DFT results

With hybrid DFT (HSE06), we obtain for rhombohedral Sb2Te2S (space group R-3m) a computed electronic band gap of 0.46 eV.

With hybrid DFT (HSE06), we obtain for NH4Sc(NH3)F4 (space group C2) a computed electronic band gap of 7.68 eV.